Calculated properties

When the (102) face of LaMoAsO (space group P4/nmm, no. 129) (top layer MoO, then As) is calculated with r2SCAN, the half the trace of the surface stress tensor (tensile positive) is -0.1 N/m.
We ran r²SCAN+rVV10 on the (321) surface of TlSe-type InGaSe2 (space group I4/mcm) (ending in Se over InGa) and found that its half the trace of the surface stress tensor (tensile positive) is 0.1 N/m.
When the (001) face of Zr4NbC4 (space group I4/m, no. 87) (top layer Zr4NbC4, then Zr4NbC4) is calculated with r2SCAN, the half the trace of the surface stress tensor (tensile positive) is 2.7 N/m.
When the (112) face of Rh2TiAl (space group I4/mmm, no. 139) (top layer Rh2TiAl, then Rh2TiAl) is calculated with r2SCAN, the half the trace of the surface stress tensor (tensile positive) is 2.3 N/m.
When the (11-22) face of NiAs-type manganese bismuthide (top layer a half layer of Mn, then Bi) is calculated with r2SCAN, the half the trace of the surface stress tensor (tensile positive) is 0.0 N/m.
We ran r2SCAN on the (102) face of EuCuOSe (space group P4/nmm, no. 129) (top layer CuO, then Se) and found that its half the trace of the surface stress tensor (tensile positive) is 0.9 N/m.
We ran r2SCAN on the (110) surface of CdPd3O4 (space group Pm-3n) (ending in half a plane of CdO2 over Pd) and found that its half the trace of the surface stress tensor (tensile positive) is 2.4 N/m.
When the (0001) surface of CsK2Sc(PO4)2 (space group P-3m1) (ending in half a plane of Cs over O) is calculated with r2SCAN, the half the trace of the surface stress tensor (tensile positive) is 0.2 N/m.